Computed values

## ZrSi3O8 (C222, No. 21)
GGA-PBE results
remark: doubtful: it includes the strain energy of another functional's geometry
energy of formation: -2.57 eV per atom

## ordered W0.5Mo0.5Se0.75Te1.25 (Pm, No. 6)
PBE+D3(BJ) results
energy of formation: -0.29 eV per atom

## Ge2CO6 (C222, No. 21)
GGA-PBEsol results
remark: doubtful: it includes the strain energy of another functional's geometry
energy of formation: -1.33 eV per atom

## ordered TiTa0.5Nb0.5N2 (P2/m, No. 10)
GGA-PBE results
energy of formation: -1.36 eV per atom

## Co2PtNi (Cmmm)
GGA-PBEsol results
energy of formation: -0.01 eV per atom

## ordered WReS3.5Se0.5 (Pm, No. 6)
PBE+D3(BJ) results
energy of formation: -0.63 eV per atom

## In2AlN2Sb (P3m1, No. 156)
PET-MAD-S 1.6 (machine-learned potential) results
energy of formation: -0.42 eV per atom

## Ba2BiTaO6 (P4/mmm, No. 123)
GGA-PBE results
energy of formation: -2.35 eV per atom

## Al3Nb3N8 (P-6, No. 174)
SevenNet-l3i5 (machine-learned potential) results
energy of formation: -0.94 eV per atom

## NbZr3O8 (P-4m2, No. 115)
MACE-MPA-0 (machine-learned potential) results
energy of formation: -3.23 eV per atom

## AgGeN (P63mc, No. 186)
GGA-PBE results
energy of formation: 0.30 eV per atom

## WAs (P63mc, No. 186)
RPBE results
remark: doubtful: it includes the strain energy of another functional's geometry
energy of formation: 0.58 eV per atom